Relaxed structures from a DFT study of a W vacancy near the interface of amorphous Al2O3 on monolayer WSe2

They can include metastable forms and reference structures, such as a clean host or a free molecule. Learned potentials proposed many of the starting structures, and made any amorphous part.

A periodic cell (Al64H8O100Se32W15, charge +4), relaxed in r2SCAN+rVV10:
219
Lattice="13.1978 0 0 0 11.4296 0 0 0 19.3007" pbc="T T T"
Se 2.221 3.928 1.548
Se 8.865 9.74 1.543
Se 10.484 1.148 1.621
Se 0.547 1.151 1.613
Se 7.232 1.179 1.562
Se 5.516 3.932 1.55
Se 8.823 4.011 1.622
Se 12.111 4.015 1.639
Se 0.586 6.864 1.611
Se 7.154 6.857 1.597
Se 10.462 6.86 1.602
Se 12.091 9.737 1.553
Se 3.872 1.12 1.67
Se 2.217 9.742 1.734
Se 5.524 9.756 1.719
Se 3.865 6.959 2.062
W 7.286 8.796 3.244
W 8.82 0.18 3.272
W 12.132 0.165 3.288
W 2.117 0.272 3.32
W 5.661 0.289 3.292
W 0.582 3.059 3.309
W 3.87 3.079 3.311
W 7.165 3.06 3.294
W 10.468 3.057 3.294
W 2.083 5.66 3.3
W 5.66 5.675 3.299
W 8.819 5.919 3.287
W 12.108 5.919 3.287
W 0.451 8.792 3.27
W 10.474 8.765 3.272
Se 3.87 6.952 4.539
Se 2.265 9.682 4.776
Se 5.521 9.728 4.787
Se 3.888 1.11 4.948
Se 10.472 1.138 4.945
Se 0.569 6.863 4.946
Se 0.513 1.165 5.003
Se 7.24 1.169 5.011
Se 8.825 4.011 4.97
Se 12.104 4.018 4.982
Se 7.151 6.887 4.952
Se 10.466 6.868 4.963
Se 8.839 9.721 4.956
Se 12.088 9.727 4.993
Se 2.215 3.932 5.073
Se 5.533 3.94 5.056
H 1.718 11.199 7.275
H 1.43 8.417 7.407
H 9.599 6.307 7.635
O 12.342 0.497 7.659
O 6.99 9.167 7.731
O 9.741 10.175 7.744
O 1.439 2.027 7.843
H 7.445 8.306 7.808
O 1.492 10.405 7.785
O 9.499 5.395 7.919
O 1.375 7.613 7.946
O 4.258 7.386 8.043
Al 10.639 0.308 8.119
O 6.889 6.014 8.053
O 6.596 0.251 8.168
O 9.102 1.043 8.18
O 12.079 5.938 8.241
O 4.32 1.816 8.349
O 11.725 3.189 8.251
O 7.111 3.283 8.27
O 12.172 8.891 8.301
Al 13.001 2.08 8.436
Al 8.043 10.748 8.353
O 4.428 4.609 8.468
Al 5.339 8.818 8.482
O 4.221 10.172 8.573
Al 13.01 10.489 8.625
Al 5.416 3.175 8.7
Al 12.912 7.312 8.708
Al 10.973 4.679 8.813
Al 7.975 4.873 8.783
Al 5.071 0.282 8.945
Al 5.397 6.189 8.864
Al 2.648 1.892 9.047
Al 2.768 7.226 9.001
Al 10.598 9.327 9.042
Al 8.316 2.263 9.101
Al 2.474 10.151 9.401
O 9.372 3.622 9.499
O 11.377 10.924 9.643
O 2.284 5.735 9.761
O 5.957 7.876 9.8
O 9.78 8.079 9.846
O 2.721 0.367 9.987
O 0.748 9.97 10.03
Al 3.595 4.512 10.127
O 8.38 10.364 10.076
O 13.167 1.625 10.187
O 2.919 8.533 10.206
O 2.475 3.085 10.364
O 5.303 3.256 10.499
O 0.102 7.308 10.459
O 7.727 1.61 10.586
O 7.612 4.916 10.611
O 10.693 5.414 10.618
O 4.901 5.789 10.602
O 5.12 0.49 10.685
Al 1.028 5.871 11.082
Al 8.554 8.85 11.117
Al 11.971 0.634 11.159
O 0.091 4.346 11.248
Al 9.262 4.362 11.219
Al 10.728 7.15 11.279
Al 8.564 0.17 11.429
Al 13.188 9.103 11.394
Al 6.139 1.692 11.521
Al 0.936 2.675 11.492
Al 5.778 7.575 11.499
Al 3.541 0.466 11.645
O 10.245 0.837 11.629
Al 6.021 4.64 11.557
O 11.459 8.764 11.684
O 9.109 7.347 11.966
Al 2.984 8.47 12.014
O 6.923 8.834 12.008
O 10.464 3.374 12.131
Al 11.758 4.617 12.167
O 12.648 10.733 12.24
O 2.098 6.144 12.409
O 3.593 10.214 12.379
O 7.074 0.339 12.533
O 1.883 0.919 12.507
O 9.093 9.996 12.469
O 12.577 1.751 12.618
O 6.619 3.177 12.607
O 6.473 6.245 12.605
O 4.425 7.679 12.642
O 1.306 8.742 12.555
O 11.692 6.368 12.659
O 4.341 1.764 12.761
O 1.833 3.372 13.036
O 4.547 4.66 13.008
O 8.774 4.994 13.091
Al 10.845 9.906 13.068
Al 10.601 1.827 13.21
Al 8.131 6.639 13.156
Al 0.339 0.408 13.467
Al 7.381 9.55 13.609
Al 2.679 5.034 13.671
O 8.758 2.105 13.786
Al 7.944 3.657 13.819
O 12.245 4.183 13.826
Al 5.055 6.356 13.803
Al 2.775 1.858 13.86
Al 5.219 3.106 13.894
O 10.831 -0.001 14.039
Al 7.519 0.903 14.119
Al 3.969 10.26 14.106
Al 0.531 3.471 14.346
Al 11.845 6.975 14.292
O 7.923 7.93 14.349
Al 1.201 8.882 14.293
O 11.014 8.599 14.371
O 5.607 9.86 14.606
O 0.517 10.462 14.713
O 3.348 0.351 14.836
O 0.957 1.776 14.834
O 6.599 4.22 14.832
O 3.607 6.1 14.819
O 2.901 8.996 14.847
O 7.956 10.787 14.786
O 6.16 1.718 14.91
O 3.688 3.095 14.934
O 11.014 2.237 14.979
O 1.444 4.84 15.004
O 0.249 7.551 14.963
Al 11.258 3.987 15.333
O 11.166 5.868 15.513
O 5.896 6.838 15.464
Al 10.664 0.553 15.733
O 9.52 4.099 16.023
Al 7.608 7.546 16.097
Al 10.603 8.855 16.114
O 12.857 3.535 16.251
Al 4.428 6.343 16.339
Al 5.799 10.068 16.384
O 9.021 1.124 16.46
Al 6.664 4.631 16.532
O 9.452 7.621 16.546
O 9.96 10.385 16.532
Al 0.225 10.486 16.537
Al 8.271 10.831 16.537
Al 3.24 0.436 16.607
O 12.263 0.436 16.564
Al 0.286 1.764 16.618
Al 6.107 1.686 16.681
Al 3.661 3.409 16.689
Al 0.945 4.769 16.684
Al 9.715 5.855 16.717
Al 3.064 8.869 16.659
Al 0.22 7.726 16.778
O 7.211 9.133 16.829
O 7.82 5.888 16.916
O 12.185 8.99 16.907
O 4.893 4.709 16.989
O 1.381 9.093 17.036
O 4.099 10.304 16.961
O 6.629 0.076 17.085
O 1.535 0.447 17.083
Al 8.992 2.747 17.058
O 4.354 1.79 17.155
O 7.176 3.027 17.26
O 2.1 3.639 17.39
O 3.77 7.506 17.381
O 0.402 6.188 17.508
H 11.499 5.719 18.187
H 11.773 2.343 18.341
O 10.562 5.474 18.252
O 12.778 2.179 18.406
O 10.178 2.837 18.367
H 10.393 3.803 18.46
H 13.15 3.022 18.7

A periodic cell (Al64H8O100Se32W15, charge +2, net moment 2 μB), relaxed in r2SCAN+rVV10:
219
Lattice="13.1978 0 0 0 11.4296 0 0 0 19.3007" pbc="T T T"
Se 7.26 1.067 1.542
Se 2.265 3.839 1.536
Se 5.561 3.846 1.548
Se 7.233 6.738 1.545
Se 8.889 9.629 1.547
Se 12.112 9.644 1.546
Se 3.908 1.002 1.629
Se 0.578 1.058 1.603
Se 10.515 1.052 1.6
Se 8.864 3.905 1.615
Se 12.15 3.928 1.635
Se 0.625 6.771 1.596
Se 10.512 6.769 1.603
Se 5.581 9.627 1.626
Se 2.19 9.65 1.636
Se 3.907 6.918 2.016
W 5.678 0.115 3.243
W 8.855 0.091 3.248
W 7.281 8.64 3.213
W 0.495 8.706 3.248
W 2.165 0.128 3.269
W 12.152 0.078 3.269
W 7.203 2.934 3.267
W 0.624 2.964 3.285
W 3.908 2.962 3.271
W 10.509 2.95 3.279
W 2.148 5.606 3.27
W 5.715 5.654 3.26
W 8.861 5.821 3.269
W 12.158 5.829 3.279
W 10.515 8.674 3.258
Se 3.917 6.907 4.51
Se 2.247 9.59 4.8
Se 5.548 9.596 4.779
Se 3.926 0.988 4.895
Se 10.499 1.037 4.931
Se 8.857 3.9 4.941
Se 0.624 6.772 4.925
Se 7.219 6.774 4.944
Se 10.508 6.773 4.943
Se 8.85 9.612 4.909
Se 7.249 1.047 4.961
Se 0.569 1.063 4.956
Se 2.272 3.842 5.021
Se 5.567 3.854 4.986
Se 12.151 3.917 4.957
Se 12.115 9.635 4.966
H 1.76 11.051 7.148
H 1.418 8.397 7.376
H 9.583 6.284 7.55
O 12.357 0.535 7.676
H 7.457 8.386 7.798
O 6.991 9.243 7.769
O 9.738 10.226 7.759
O 1.495 10.41 7.819
O 1.426 2.136 7.878
O 9.485 5.409 7.935
O 1.357 7.627 7.963
Al 10.645 0.36 8.102
O 6.883 6.065 8.1
O 4.247 7.437 8.068
O 6.609 0.336 8.24
O 9.106 1.087 8.208
O 11.684 3.195 8.302
O 7.094 3.33 8.298
O 12.069 5.958 8.296
O 12.165 8.927 8.33
O 4.307 1.866 8.377
Al 12.993 2.123 8.449
Al 8.045 10.806 8.364
O 4.413 4.663 8.501
Al 5.337 8.869 8.486
O 4.226 10.227 8.598
Al 13.011 10.525 8.627
Al 5.399 3.226 8.707
Al 12.898 7.343 8.721
Al 10.952 4.701 8.829
Al 7.963 4.912 8.805
Al 5.385 6.24 8.883
Al 5.068 0.339 8.969
Al 2.755 7.272 9.013
Al 2.633 1.946 9.062
Al 8.291 2.296 9.112
Al 10.59 9.38 9.051
Al 2.471 10.204 9.407
O 9.345 3.658 9.524
O 11.373 10.972 9.653
O 2.284 5.785 9.794
O 5.94 7.934 9.817
O 9.775 8.132 9.865
O 2.713 0.418 10.006
O 0.743 10.022 10.047
O 8.377 10.412 10.096
O 13.165 1.667 10.209
Al 3.59 4.559 10.156
O 2.909 8.586 10.217
O 2.475 3.129 10.399
O 5.298 3.304 10.518
O 0.099 7.354 10.476
O 7.73 1.664 10.621
O 7.603 4.96 10.642
O 10.67 5.448 10.641
O 4.9 5.84 10.63
O 5.109 0.544 10.712
Al 1.014 5.911 11.1
Al 8.541 8.893 11.123
Al 11.963 0.669 11.162
Al 9.247 4.388 11.237
O 0.075 4.386 11.258
Al 10.713 7.19 11.285
Al 8.56 0.215 11.444
Al 13.181 9.143 11.399
Al 6.14 1.74 11.538
Al 0.92 2.72 11.502
Al 5.762 7.607 11.507
Al 6.018 4.68 11.576
Al 3.53 0.522 11.66
O 10.242 0.868 11.651
O 11.453 8.802 11.701
O 9.094 7.388 11.976
Al 2.985 8.546 12.017
O 6.909 8.869 12.02
O 10.45 3.411 12.152
Al 11.741 4.656 12.177
O 12.641 10.77 12.252
O 2.07 6.162 12.438
O 3.594 10.268 12.396
O 1.877 0.949 12.531
O 9.079 10.029 12.487
O 7.065 0.371 12.551
O 12.568 1.786 12.634
O 6.609 3.22 12.632
O 6.457 6.287 12.627
O 4.405 7.722 12.65
O 1.305 8.786 12.562
O 11.681 6.41 12.663
O 4.326 1.811 12.785
O 4.532 4.701 13.024
O 1.816 3.403 13.054
O 8.76 5.038 13.115
Al 10.836 9.942 13.077
Al 10.596 1.864 13.228
Al 8.117 6.679 13.164
Al 0.328 0.444 13.478
Al 7.379 9.591 13.611
Al 2.662 5.062 13.692
O 8.745 2.14 13.791
O 12.237 4.226 13.832
Al 5.033 6.4 13.813
Al 2.758 1.897 13.882
Al 5.21 3.146 13.911
Al 7.947 3.699 13.859
O 10.82 0.026 14.052
Al 7.514 0.939 14.137
Al 3.96 10.307 14.125
Al 11.831 7.008 14.296
Al 1.194 8.916 14.301
Al 0.511 3.505 14.364
O 7.911 7.97 14.357
O 10.999 8.632 14.38
O 5.595 9.899 14.621
O 0.509 10.495 14.72
O 0.95 1.81 14.849
O 3.591 6.138 14.832
O 7.944 10.817 14.798
O 3.341 0.393 14.857
O 6.151 1.753 14.927
O 6.58 4.256 14.853
O 2.894 9.036 14.855
O 11.012 2.265 14.99
O 3.678 3.137 14.95
O 1.434 4.868 15.022
O 0.237 7.585 14.963
Al 11.24 4.01 15.33
O 11.142 5.897 15.504
O 5.875 6.889 15.467
Al 10.656 0.593 15.739
O 9.469 4.132 15.976
Al 7.592 7.583 16.102
Al 10.589 8.89 16.122
O 12.842 3.569 16.253
Al 4.418 6.379 16.349
O 8.995 1.152 16.446
Al 5.787 10.099 16.4
O 9.437 7.653 16.543
O 9.948 10.419 16.544
Al 0.216 10.519 16.546
Al 8.259 10.861 16.549
Al 3.231 0.471 16.629
O 12.255 0.463 16.566
Al 0.275 1.797 16.634
Al 6.654 4.656 16.554
Al 6.101 1.717 16.7
Al 3.651 3.442 16.707
Al 0.929 4.791 16.7
Al 9.694 5.883 16.699
Al 3.053 8.905 16.671
Al 0.208 7.757 16.781
O 7.201 9.166 16.835
O 7.801 5.926 16.911
O 12.174 9.02 16.905
Al 8.99 2.776 17.038
O 4.882 4.745 16.998
O 1.368 9.123 17.03
O 4.088 10.337 16.972
O 6.616 0.105 17.093
O 1.525 0.471 17.087
O 4.348 1.824 17.165
O 7.174 3.057 17.267
O 2.084 3.654 17.39
O 3.759 7.541 17.384
O 0.391 6.221 17.5
O 10.542 5.467 18.207
H 11.471 5.739 18.181
H 11.777 2.36 18.338
O 10.223 2.846 18.294
O 12.784 2.179 18.398
H 10.421 3.814 18.421
H 13.17 2.98 18.779

A periodic cell (Al64H8O100Se32W15), relaxed in r2SCAN+rVV10:
219
Lattice="13.1978 0 0 0 11.4296 0 0 0 19.3007" pbc="T T T"
Se 7.661 1.054 1.483
Se 7.689 6.705 1.513
Se 9.298 9.636 1.484
Se 0.991 1.115 1.591
Se 4.305 1.051 1.565
Se 10.91 1.068 1.611
Se 2.68 3.906 1.566
Se 6.009 3.852 1.569
Se 9.281 3.917 1.613
Se 12.57 3.985 1.618
Se 4.412 6.719 1.578
Se 1.093 6.827 1.616
Se 10.964 6.795 1.602
Se 12.558 9.673 1.565
Se 2.653 9.705 1.655
Se 5.772 9.485 1.946
W 9.218 0.071 3.217
W 6.053 0.268 3.208
W 4.322 2.949 3.241
W 7.648 2.898 3.25
W 2.762 5.779 3.242
W 6.051 5.759 3.211
W 7.803 8.573 3.178
W 10.916 8.716 3.233
W 12.569 0.129 3.259
W 2.596 0.17 3.256
W 1.013 3.005 3.265
W 10.927 2.989 3.267
W 9.296 5.818 3.256
W 12.607 5.863 3.274
W 0.994 8.763 3.253
Se 5.731 9.462 4.362
Se 4.396 6.765 4.802
Se 4.334 1.042 4.9
Se 0.981 1.123 4.939
Se 10.875 1.052 4.892
Se 2.692 3.904 4.934
Se 5.999 3.879 4.904
Se 9.274 3.905 4.93
Se 12.574 3.957 4.948
Se 1.108 6.821 4.872
Se 7.647 6.754 4.912
Se 10.945 6.81 4.923
Se 9.248 9.617 4.9
Se 2.625 9.725 4.913
Se 12.536 9.665 4.928
Se 7.641 1.018 4.959
H 1.754 10.398 6.916
H 1.327 7.366 7.047
H 9.469 6.227 7.47
H 7.325 8.472 7.626
O 12.29 0.529 7.704
O 6.841 9.314 7.702
O 9.632 10.249 7.79
O 1.432 10.39 7.838
O 1.31 2.281 7.936
O 9.371 5.4 7.948
O 1.234 7.508 8.009
Al 10.567 0.385 8.113
O 6.772 6.071 8.116
O 4.127 7.454 8.14
O 9.021 1.102 8.234
O 6.528 0.413 8.297
O 11.527 3.143 8.342
O 6.979 3.346 8.326
O 4.196 1.885 8.402
O 11.955 5.921 8.358
O 12.048 8.906 8.358
Al 7.947 10.848 8.362
Al 12.889 2.131 8.466
O 4.296 4.68 8.541
Al 5.237 8.877 8.498
O 4.15 10.246 8.627
Al 12.951 10.485 8.565
Al 5.283 3.245 8.708
Al 12.777 7.319 8.742
Al 10.82 4.671 8.841
Al 7.85 4.922 8.814
Al 5.272 6.245 8.881
Al 4.968 0.365 8.988
Al 2.518 1.966 9.075
Al 8.165 2.294 9.119
Al 2.636 7.262 9.067
Al 10.487 9.401 9.072
Al 2.372 10.216 9.382
O 9.22 3.662 9.545
O 11.262 10.982 9.669
O 5.887 7.972 9.823
O 2.228 5.785 9.91
O 9.657 8.156 9.884
O 2.607 0.428 10.013
O 0.631 10.063 10.049
O 8.231 10.425 10.103
O 13.058 1.689 10.242
Al 3.519 4.546 10.216
O 2.787 8.61 10.231
O 2.392 3.119 10.455
O 5.185 3.336 10.538
O 0.024 7.37 10.489
O 4.837 5.878 10.65
O 5 0.576 10.733
O 7.629 1.689 10.653
O 7.499 4.978 10.664
O 10.543 5.451 10.666
Al 0.908 5.921 11.148
Al 8.401 8.899 11.116
Al 11.854 0.664 11.155
Al 9.129 4.386 11.253
O 13.16 4.396 11.277
Al 10.581 7.198 11.293
Al 13.077 9.161 11.387
Al 8.445 0.22 11.451
Al 0.816 2.733 11.511
Al 5.642 7.592 11.497
Al 6.039 1.757 11.562
Al 5.931 4.697 11.596
Al 3.413 0.552 11.663
O 10.13 0.866 11.66
O 11.35 8.799 11.707
O 8.965 7.398 11.984
Al 2.881 8.603 12.022
O 6.78 8.866 12.039
O 10.335 3.414 12.168
Al 11.623 4.663 12.185
O 12.52 10.772 12.264
O 3.495 10.301 12.41
O 1.76 0.956 12.55
O 1.896 6.174 12.529
O 8.961 10.029 12.484
O 6.952 0.376 12.569
O 4.277 7.73 12.642
O 1.199 8.817 12.565
O 12.44 1.783 12.662
O 6.499 3.236 12.657
O 6.337 6.294 12.657
O 11.559 6.417 12.67
O 4.205 1.829 12.806
O 4.402 4.713 13.028
O 1.691 3.408 13.08
O 8.642 5.049 13.137
Al 10.722 9.945 13.074
Al 10.486 1.861 13.229
Al 7.997 6.688 13.177
Al 0.209 0.447 13.489
Al 7.258 9.595 13.614
Al 2.528 5.06 13.733
O 8.627 2.145 13.788
O 12.118 4.235 13.844
Al 4.897 6.414 13.819
Al 2.637 1.907 13.901
Al 5.093 3.161 13.923
Al 7.852 3.714 13.914
O 10.692 0.021 14.061
Al 3.842 10.327 14.141
Al 7.409 0.943 14.156
Al 11.708 7.011 14.303
Al 1.074 8.915 14.304
Al 0.384 3.502 14.388
O 7.791 7.978 14.368
O 10.873 8.634 14.384
O 5.473 9.904 14.632
O 0.39 10.495 14.724
O 3.468 6.141 14.849
O 7.823 10.809 14.804
O 3.227 0.407 14.875
O 0.84 1.813 14.869
O 6.038 1.754 14.938
O 6.448 4.261 14.873
O 2.775 9.05 14.858
O 10.881 2.267 14.991
O 3.562 3.151 14.964
O 0.112 7.587 14.966
O 1.31 4.855 15.065
Al 11.11 4.008 15.334
O 11.001 5.894 15.497
O 5.745 6.906 15.472
Al 10.54 0.598 15.744
O 9.299 4.13 15.917
Al 7.46 7.586 16.107
Al 10.464 8.894 16.128
O 12.697 3.561 16.266
O 8.852 1.149 16.409
Al 4.297 6.384 16.364
Al 5.664 10.097 16.409
O 9.309 7.656 16.541
Al 3.113 0.473 16.649
O 12.145 0.471 16.554
Al 6.519 4.651 16.578
O 9.828 10.425 16.557
Al 0.096 10.523 16.553
Al 8.137 10.858 16.555
Al 5.98 1.715 16.711
Al 0.183 1.804 16.669
Al 3.518 3.436 16.726
Al 0.784 4.766 16.737
Al 9.552 5.884 16.685
Al 2.928 8.915 16.679
Al 0.086 7.755 16.791
O 7.078 9.167 16.845
O 7.667 5.928 16.903
O 12.05 9.019 16.902
Al 8.865 2.77 17.009
O 4.746 4.745 17.007
O 1.242 9.121 17.023
O 3.97 10.341 16.977
O 6.494 0.102 17.1
O 1.41 0.45 17.089
O 4.23 1.825 17.171
O 7.055 3.054 17.268
O 1.925 3.576 17.373
O 3.64 7.558 17.377
O 0.266 6.217 17.5
O 10.149 2.806 18.196
O 10.377 5.428 18.175
H 11.287 5.749 18.23
H 11.695 2.295 18.349
O 12.695 2.11 18.415
H 10.335 3.766 18.372
H 13.072 2.85 18.916

A periodic cell (Al64H8O100Se32W15, charge -1, net moment 1 μB), relaxed in r2SCAN+rVV10:
219
Lattice="13.1978 0 0 0 11.4296 0 0 0 19.3007" pbc="T T T"
Se 6.179 9.69 1.171
Se 9.384 9.588 1.449
Se 7.683 1.087 1.462
Se 4.3 0.932 1.587
Se 0.983 1.03 1.615
Se 10.942 1.055 1.607
Se 2.67 3.795 1.608
Se 5.97 3.773 1.57
Se 9.263 3.919 1.642
Se 4.329 6.588 1.6
Se 7.588 6.702 1.571
Se 10.933 6.736 1.636
Se 2.599 9.607 1.636
Se 12.561 9.604 1.604
Se 12.564 3.927 1.675
Se 1.064 6.735 1.678
W 6.164 0.006 3.087
W 7.695 8.785 3.059
W 9.251 0.049 3.179
W 5.949 5.649 3.232
Se 5.187 9.081 3.245
W 2.586 0.058 3.259
W 12.552 0.071 3.287
W 4.341 2.844 3.262
W 1.009 2.904 3.305
W 7.627 2.881 3.259
W 10.897 2.946 3.298
W 2.713 5.657 3.296
W 9.259 5.817 3.283
W 12.564 5.805 3.327
W 0.97 8.683 3.301
W 10.9 8.652 3.261
Se 4.417 0.83 4.829
Se 7.519 6.871 4.814
Se 7.619 0.918 4.889
Se 10.852 1.005 4.914
Se 5.977 3.791 4.942
Se 4.353 6.621 4.913
Se 1.083 6.733 4.918
Se 2.647 9.608 4.94
Se 9.18 9.608 4.855
Se 0.993 1.018 4.963
Se 2.701 3.767 4.975
Se 9.229 3.894 4.951
Se 12.557 3.881 4.979
Se 10.888 6.769 4.972
Se 12.51 9.609 4.964
H 1.779 10.333 6.904
H 1.322 7.328 7.043
H 9.464 6.205 7.421
H 7.335 8.555 7.514
O 12.315 0.538 7.705
O 6.846 9.375 7.7
O 9.642 10.258 7.778
O 1.457 10.39 7.831
O 1.317 2.306 7.946
O 9.377 5.408 7.95
O 1.239 7.509 8.004
Al 10.583 0.395 8.075
O 6.776 6.075 8.119
O 4.136 7.476 8.148
O 9.04 1.112 8.232
O 6.563 0.476 8.347
O 6.978 3.36 8.324
O 4.2 1.9 8.406
O 11.528 3.143 8.354
O 11.968 5.92 8.379
O 12.057 8.913 8.364
Al 7.962 10.873 8.351
Al 12.896 2.14 8.465
O 4.293 4.697 8.544
Al 5.256 8.895 8.489
Al 12.972 10.486 8.547
O 4.175 10.267 8.642
Al 5.283 3.265 8.696
Al 12.785 7.325 8.739
Al 10.82 4.673 8.835
Al 7.855 4.928 8.809
Al 5.276 6.259 8.872
Al 4.985 0.389 8.993
Al 2.526 1.982 9.077
Al 8.152 2.288 9.104
Al 2.641 7.279 9.062
Al 10.495 9.419 9.064
Al 2.388 10.234 9.377
O 9.214 3.665 9.538
O 11.267 10.998 9.659
O 5.906 7.992 9.817
O 2.237 5.805 9.917
O 9.669 8.176 9.885
O 2.613 0.444 10.016
O 0.64 10.082 10.045
O 8.243 10.442 10.099
O 13.066 1.705 10.245
Al 3.527 4.563 10.218
O 2.792 8.627 10.229
O 2.399 3.134 10.46
O 5.192 3.354 10.534
O 0.031 7.387 10.489
O 4.848 5.898 10.647
O 5.005 0.6 10.74
O 7.647 1.714 10.666
O 7.506 4.989 10.666
O 10.54 5.459 10.667
Al 11.859 0.671 11.141
Al 0.912 5.937 11.147
Al 8.404 8.914 11.106
Al 9.13 4.385 11.243
O 13.162 4.412 11.275
Al 10.583 7.212 11.287
Al 8.454 0.235 11.447
Al 13.084 9.176 11.38
Al 0.817 2.751 11.508
Al 5.648 7.604 11.487
Al 6.053 1.776 11.56
Al 5.939 4.712 11.592
Al 3.419 0.573 11.665
O 10.14 0.873 11.662
O 11.359 8.811 11.711
O 8.966 7.413 11.977
Al 2.889 8.628 12.017
O 6.784 8.881 12.035
O 10.339 3.423 12.165
Al 11.621 4.678 12.178
O 12.526 10.787 12.259
O 3.505 10.32 12.412
O 1.891 6.185 12.533
O 8.966 10.04 12.482
O 6.959 0.387 12.568
O 1.766 0.966 12.554
O 4.28 7.745 12.634
O 1.207 8.836 12.562
O 12.445 1.798 12.663
O 6.503 3.252 12.659
O 6.341 6.309 12.655
O 11.56 6.432 12.666
O 4.205 1.848 12.812
O 4.403 4.729 13.024
O 1.691 3.421 13.079
O 8.647 5.063 13.14
Al 10.728 9.959 13.071
Al 10.494 1.872 13.224
Al 8.001 6.7 13.172
Al 0.212 0.462 13.487
Al 7.269 9.611 13.607
Al 2.528 5.071 13.733
O 8.631 2.159 13.782
O 12.118 4.25 13.838
Al 4.898 6.429 13.811
Al 2.637 1.921 13.905
Al 5.096 3.176 13.921
Al 7.861 3.73 13.925
O 10.701 0.033 14.063
Al 3.848 10.344 14.144
Al 7.415 0.956 14.156
Al 11.709 7.027 14.298
Al 1.079 8.932 14.303
Al 0.381 3.514 14.386
O 7.796 7.991 14.362
O 10.873 8.648 14.382
O 5.478 9.92 14.632
O 0.394 10.511 14.721
O 3.468 6.156 14.843
O 7.832 10.822 14.801
O 3.233 0.423 14.88
O 0.85 1.83 14.871
O 6.044 1.767 14.938
O 6.447 4.275 14.873
O 2.781 9.066 14.856
O 10.883 2.282 14.983
O 3.564 3.169 14.962
O 0.112 7.604 14.96
O 1.311 4.867 15.063
Al 11.109 4.021 15.33
O 10.996 5.907 15.486
O 5.744 6.923 15.464
Al 10.55 0.617 15.744
O 9.291 4.138 15.904
Al 7.463 7.601 16.1
Al 10.468 8.911 16.128
O 12.691 3.576 16.258
O 8.854 1.165 16.401
Al 4.298 6.398 16.357
Al 5.67 10.109 16.41
O 9.312 7.672 16.536
O 12.158 0.499 16.551
Al 6.517 4.664 16.578
O 9.836 10.444 16.555
Al 0.102 10.545 16.553
Al 8.143 10.874 16.554
Al 3.122 0.485 16.656
Al 5.985 1.728 16.712
Al 0.209 1.832 16.683
Al 3.516 3.444 16.725
Al 0.779 4.774 16.734
Al 9.55 5.898 16.678
Al 2.932 8.931 16.681
Al 0.09 7.772 16.789
O 7.086 9.181 16.837
O 7.667 5.943 16.886
O 12.055 9.036 16.896
Al 8.866 2.784 17.012
O 4.741 4.758 17.001
O 1.245 9.138 17.011
O 3.977 10.353 16.974
O 6.5 0.115 17.093
O 1.419 0.461 17.088
O 4.236 1.839 17.166
O 7.056 3.069 17.265
O 1.907 3.552 17.345
O 3.642 7.57 17.369
O 0.278 6.233 17.487
O 10.152 2.811 18.189
O 10.365 5.428 18.161
H 11.256 5.778 18.273
O 12.713 2.127 18.418
H 11.714 2.302 18.362
H 10.336 3.767 18.383
H 13.083 2.829 18.976
